Task: estimate the DFT (PBEsol) result for BiVSe4 (bismuth vanadium selenide) (Cmmm) (same cell size and shape as BiNbSe4).
Answer: net magnetic moment 0.1 μB per atom

Q: What does r2SCAN meta-GGA give for CoZn3V8O16 (P1)?
A: The largest spin moment on one atom is 2.560 μB.

Task: estimate the PET-OMat-S (machine-learned potential) result for Ni3In2Sb2 (nickel indium antimonide) (Cm) (-1.5% (010) biaxial strain).
Answer: energy relative to the unstrained cell 3.693 meV/atom and mean in-plane stress, positive in tension -2.232 GPa

Task: estimate the rigid-ion Morse (force field) result for andalusite (Al2SiO5) (-0.75% (001) biaxial strain).
Answer: energy relative to the unstrained cell 0.944 meV/atom and mean in-plane stress, positive in tension -1.943 GPa

Task: estimate the WC result for a two-dimensional structure of titanium diselenide (TiSe2).
Answer: density of states within about 0.2 eV of the Fermi level 0.274 states/eV per atom and mean in-plane Young's modulus of the sheet 64.27 N/m

Q: What does rev-vdW-DF2 give for MgSn3O4 (magnesium tin oxide) (P4mm)?
A: The lattice constant a is 3.870 Å, the lattice constant c is 9.576 Å, the density is 5.147 g/cm³ and the mean distance to the nearest neighbour is 2.147 Å.

Task: estimate the DFT (PBEsol) result for HfTiN2 (hafnium titanium nitride) (C2) (+2.4% (001) biaxial strain).
Answer: volume 11 Å³ per atom

Q: What does PBE+D3(BJ) give for In4Te2SeS (P3m1) (P3m1 order with 25% unlike pairs)?
A: The lattice constant a is 4.132 Å, the lattice constant c is 16.90 Å, the density is 5.487 g/cm³ and the mean distance to the nearest neighbour is 2.714 Å.

Task: estimate the rev-vdW-DF2 result for NbMoSSe3 (P3m1).
Answer: density of states within about 0.2 eV of the Fermi level 0.463 states/eV per atom

Q: What does DFT (PBE) give for WRu4Ir (Amm2)?
A: The density of states within about 0.2 eV of the Fermi level is 0.826 states/eV per atom.

Q: What does PBE+U give for LiAlMnO4 (lithium aluminum manganese oxide) (Pnma)?
A: The net magnetic moment is 0.4 μB per atom.

Task: estimate the DFT (PBE) result for a two-dimensional structure of Sn2Si4As3P3.
Answer: ionization potential 5.5 eV